Computed values

We ran DFT-r2SCAN on C2 Ca1 O6 Sr1 in #11 and found that its calculated smallest direct band-gap energy E$_{g}$,dir is 5.01 eV.